First-principles data

Formula; Space group; System; Functional; Remark; Substitutional energy [eV]
Hf2NbS3Te3; #156; Ta_Nb, 1-in-4 replacement; PET-OMat-S (machine-learned potential); doubtful: it includes the strain energy of another functional's geometry; 0.08
Nb3Au2 intermetallic; #139; Y_Au, 1-in-10 replacement; PBEsol; -; 0.67